* rhombohedral Li₃Ta₈Ru₃Ir₅Sn₃Ge₅(112̄0) slab [R3m, No. 160]: r²SCAN surface energy 2.25 J/m²